| Crystal | Symmetry | System | Theory | Remark | Result |
|---|---|---|---|---|---|
| ilmenite-type nickel titanate | - | P_Ti center, 1/8 substitution | r²SCAN | not the ground state | total spin moment per cell 15 Bohr magnetons; maximum site-projected spin moment 1.616 Bohr magnetons |
| Pt2Sn3 | P63/mmc | Sc substituting for Pt, 8.33% Sc | vdW-DF3-opt1 | - | DOS within ~0.4 eV of EF 0.391 states/eV per atom |
| rhombohedral BaAgF6 | R-3m | (11-20)-oriented surface, film thickness 7.5 Å | r²SCAN | - | work function φ 7.86 eV |
| monoclinic Ca3Zn2Si4 | C2/m | (001)-oriented surface, film thickness 16.2 Å | GGA-PBEsol | - | E_surf 1.12 J/m^2 |
| monoclinic Mg2HfO4 | C2/m | (100)-oriented surface, film thickness 5.3 Å | HSE06 | - | ionisation energy 7.10 eV |
| trigonal Zr3S4Te2 | P3m1 | neutral V_Zr center (site 2 of 3), supercell size: 36 atoms, reference: pure elements | LDA | doubtful: it includes the strain energy of another functional's geometry | formation enthalpy 5.32 eV |
| monoclinic Ge3Sb2Se2Te4 | Cm | neutral Sb_Se center (site 1 of 2), supercell size: 33 atoms, reference: pure elements | PET-MAD-S 1.6 (machine-learned potential) | doubtful: it includes the strain energy of another functional's geometry | formation enthalpy 0.71 eV |
| orthorhombic HfNbTi2O8 | Cmmm | - | GGA-PBEsol | - | formation energy per atom -3.06 eV atom⁻¹ |
| hexagonal Y5Sb3 | P6_3/mcm | - | optB88-vdW | - | DOS within ~0.4 eV of EF 0.800 states/eV per atom |
| FeCo2Pt | - | (100) film, about 7 Å thick, with Cu for the outermost Fe | r²SCAN | - | DOS within ~0.2 eV of EF 0.694 states/eV per atom; spin polarisation near the Fermi level -65.80 %; maximum site-projected spin moment 3.012 Bohr magnetons |
| tetragonal Y4Au3Zn | P4/mmm | - | r²SCAN+rVV10 | - | DOS within ~0.4 eV of EF 0.596 states/eV per atom |
| hexagonal Y2ScGa6 | P6/mmm | (10-10)-oriented surface, film thickness 19.0 Å | MACE-MPA-0 (machine-learned potential) | - | E_surf 1.16 J/m^2 |
| Sc4AsSe4 | I4/m | (110) surface, 6.0 Å film | GGA-PBEsol | - | DOS within ~0.2 eV of EF 0.609 states/eV per atom |
| tetragonal TiMoCu | P4/nmm | (100)-oriented surface, film thickness 6.2 Å | GGA-PBEsol | - | work function φ 3.87 eV |
| rhombohedral KSbP2O8 | R-3 | As_O center (4-fold site), 1/32 substitution | DD-RSH-CAM | doubtful: the run may have ended in a false, metastable or unconverged electronic or spin state | calculated widest gap in the density of states around EF 2.231 eV; calculated HOMO-LUMO energy gap ΔEHL 0.000 eV |
| orthorhombic MgZnHfO4 | Imma | neutral Mg_Hf center, supercell size: 28 atoms, reference: pure elements | HSE06 | doubtful: it includes the strain energy of another functional's geometry | formation enthalpy 8.70 eV |